Calculated properties

tetragonal CaY2S2F4 (space group I4/mmm) by hybrid DFT (HSE06) => calculated bandgap energy 2.70 eV